Calculated properties

With r²SCAN+rVV10, we obtain for Al(111) in contact with AlF3(10−10) (remark: this method failed a lab check: a work of adhesion's change between two substrates) a work of separation (WoS) of 0.160 J m-2, a min(W_sep, 2γ_metal) of 0.161 J m-2 and a wetting angle θ of 148 degrees.
Calculations on cubic AlP(110) with an orthorhombic Ti3B4(001) overlayer with r²SCAN+rVV10 (remark: this method failed a lab check: work of separation) yield a work of interfacial separation of 2.22 J m-2.